First-principles data

1. Ni4 Sb2 Y1 (P4_2/mnm), neutral antimony antisite on the yttrium site, 28 atoms per supercell: TM mean density of states in a window of roughly ±0.4 eV centred on EF 0.801 states/eV per atom
2. Ag1 Cu1 Zn2 (I-4m2), neutral missing zinc atom (site 2 of 2), 36 atoms per supercell: DFT (LDA) mean density of states in a window of roughly ±0.4 eV centred on EF 0.246 states/eV per atom